1. RuRhAl12 in Amm2, no. 38, neutral Rh interstitial, 28-atom cell: PBEsol largest shift of a host atom 0.686 Å